Computed values

## RbZrS2F (#11)
r2SCAN+rVV10 results
energy above hull: 0.0 meV/atom
cohesive energy: 5.16 eV/atom
density: 3.54 g/cm³